Calculated properties

At the r²SCAN on r²SCAN+rVV10 geometries level, the reaction P-O + H2O → P-OH + H-O of one molecule with one P-O bond in BPSG with an atomic ratio B:P:Si = 3:2:14 (modeled as Si28B6P4O75) (average of 3 typical bonds) (remark: barely checked against measurements; the glass is a bond-switching model; probably about 0.2 eV too low, to judge by coupled cluster on molecules; the H passes by way of another atom; includes the molecule's move from another atom, where it may react more easily; at some sites a higher saddle may lie on the way) shows an activation energy relative to the molecule's lowest-energy state next to the bond of 1.87 eV. At the PBE0-D3(BJ) on r²SCAN+rVV10 geometries level, the reaction Si-N + CH3OH → Si-OCH3 + H-N of one molecule with one Si-N bond in amorphous SiCN:H with a hydrogen content of 39 at.% (simulation cell Si36N22C28H54) (for one typical Si–N bond of length 1.72 Å, Si bound to 2 N and 2 C, departing N bound to 3 Si, Si–N–Si angles of 113° and 121° to this bond) (remark: the same calculation in r2SCAN+rVV10 missed its lab check on reaction energies; the glass is a bond-switching model; the attacked bond doesn't fully break) shows an energy of the product minus that of the free molecule plus the empty glass of 1.30 eV. According to B2GP-PLYP-D3(BJ)//ωB97X-D3(BJ), the gas-phase dissociative electron attachment e⁻ + InMe(acac) → In(acac) + CH3⁻ (acac: acetylacetonato) (remark: not checked against measurements) has a thermochemical onset at 0 K of 0.66 eV. At the RPBE//rev-vdW-DF2 level, Ni(PF3)2 adsorbed on Ni-terminated δ-Ni2Si(100) (axes b < a < c) (remark: the same calculation in rev-vdW-DF2 missed its lab check; some starts fell apart, so it may be short-lived) shows an E_f (vs. Ni(s), HF(g), PH3(g), H2(g)) of -3.23 eV. According to CCSD(T)//ωB97X-D3(BJ), the dissociative attachment process e + RuO4 → O⁻ + RuO3 in the gas phase (remark: not checked against measurements; some of this molecule's thresholds have a large triples correction) has a thermochemical onset at 0 K of 2.50 eV. At the harmonic transition-state theory on RPBE//rev-vdW-DF2 level, the reaction Ta((CH3)3CN)(N(CH3)2)3(NH)* → Ta((CH3)3CN)(N(CH3)2)3* + NH* on N-terminated ε-TaN(10-11) (remark: the saddle has no imaginary mode on a rigid slab; the barrier may be too low, as DFT didn't follow the whole path) shows a lg(k_fwd/s⁻¹) at 200 °C of 8.8, a lg(k_fwd/s⁻¹) at 300 °C of 9.3, a lg(k_fwd/s⁻¹) at 400 °C of 9.7 and a base-10 logarithm of the per-site reverse rate constant in s⁻¹ at 300 °C and unit coverages of 3.8. At the ωB97M-V//ωB97X-D3(BJ) level, the reaction Ni(CO)2(PH3)(g) + e⁻ → Ni(CO)2⁻(g) + PH3⁺(g) + e⁻ (remark: not checked against measurements; the double hybrid and the other functionals disagree) shows a thermochemical onset at 0 K of 10.46 eV. According to HSE, thiospinel CuCo2S4 (r²SCAN geometry) has a ρλ at constant λ of 20.6 ×10⁻¹⁶ Ω m². At the r²SCAN + defect scattering theory level, off-center substitutional C at the Si site in PdSi (space group Pnma) (remark: not checked against measurements) shows a Tr(Δρ0)/(3c) (c → 0) of 26.6 μΩ cm per at.%, a residual resistivity increase per at.% of defects along [100], dilute limit of 18.4 μΩ cm per at.%, a dρ_0,b/dc (c → 0) of 28.0 μΩ cm per at.% and a specific residual resistivity along the c axis (dilute limit) of 33.5 μΩ cm per at.%. According to RPBE//r²SCAN+rVV10, the reaction Hf(NEtMe)4 → Hf(NEtMe)3* + NEtMe* (dissociative adsorption) on bare wurtzite ZnO(10-10) (1.34 nm² cell) (remark: r2SCAN+rVV10 missed its lab check on barriers; a higher saddle may lie on the way; a lower path may exist; crowded by its periodic images; other bonds change too; the saddle covers only a later part of the step) has a surface reaction barrier from the adsorbed reactant, E_act of 1.18 eV, an apparent barrier referenced to separated reactants of 0.79 eV and a barrier for the back reaction out of an intermediate of 0.45 eV. According to LC-ωPBE-D3(BJ)/SMD//B3LYP-D4, the aqueous cleavage of the Si-N bond of Si(NH2)2F-NHSiH3 (a cluster model of silicon nitride) by H2O2 (keeping its O-O bond) (associative pathway, 3 additional explicit waters, etchant concentration 1 mol/L) (remark: this method missed its lab check) has a Gibbs energy of the fifth transition state relative to the separated reactants (Si-O forms, 25 °C) of 27.2 kJ/mol, a Gibbs free energy of the fifth intermediate (adduct) relative to the separated reactants at 25 °C of -33.2 kJ mol⁻¹, a free-energy change for forming the sixth intermediate (adduct) from the separated reactants at 25 °C of -12.6 kJ mol⁻¹, a Gibbs energy of the seventh transition state relative to the separated reactants (H transfer, 25 °C) of 2.9 kJ/mol, a ΔG(INT7) vs. separated reactants (adduct, 25 °C) of -8.7 kJ mol⁻¹ and a Gibbs energy of the eighth transition state relative to the separated reactants (Si-N breaks, 25 °C) of 10.2 kJ/mol. At the scalar-relativistic PBE0 level, an isolated pair of neutral Ni and Br atoms (lowest electronic state found, relative to the separate atoms) (remark: not checked against measurements) shows an interatomic potential energy U(r) at r = 2 Å of -3.157 eV.